DFT results

Compound	Symmetry	Case	Functional	Remark	Result
Y6In2N	Fm-3m	(111) slab, 5.5 Å thick film	GGA-PBEsol	-	surface energy 1.12 J/m²
InGa5TeSe5	-	neutral Ga vacancy defect (site 4 of 5) in a sheet, cell size N_atoms = 36	r2SCAN+rVV10	doubtful	work function 5.54 eV